DFT results

Formula; Case; Method; Remark; Dissociation energy at 0 K [eV]
gas-phase dissociation MoO2Cl2(thf)⁺ (in loosely held pieces) → MoOCl2(thf)⁺ + O; thf: tetrahydrofuran; ωB97M-V//ωB97X-D3(BJ); not checked against measurements; 3.18
gas-phase dissociation MnCp(C2H4)(CO)2⁻ (in loosely held pieces) → Mn(C2H4)(CO)2⁻ + Cp; -; ωB97M-V//ωB97X-D3(BJ); "not checked against measurements; the double hybrid and the other functionals disagree; spin-contaminated"; 2.78
gas-phase dissociation SiCl3(hmds)⁺ → SiCl3 + hmds⁺ (rearranged); hmds: bis(trimethylsilyl)amido; ωB97M-V//ωB97X-D3(BJ); not checked against measurements; 1.70
gas-phase dissociation P(SMe)3⁻ → P(SMe)2 + SMe⁻; -; ωB97M-V//ωB97X-D3(BJ); not checked against measurements; 0.94
the gas-phase dissociation SeCl(NEt2)⁻ (in loosely held pieces) → SeCl + NEt2⁻; -; ωB97M-V//ωB97X-D3(BJ); not checked against measurements; 3.37
gas-phase dissociation BMe2(NiPr2)⁺ → BMe2 + NiPr2⁺ (rearranged); -; ωB97M-V//ωB97X-D3(BJ); not checked against measurements; 1.87
gas-phase dissociation Hf(NHMe)(NMe2)3⁺ → Hf(NMe2)3⁺ + NHMe; -; ωB97M-V//ωB97X-D3(BJ); not checked against measurements; 2.63
gas-phase dissociation Zr(OMe)3(OSiMe3)⁺ → Zr(OMe)3⁺ + OSiMe3; -; ωB97M-V//ωB97X-D3(BJ); not checked against measurements; 2.77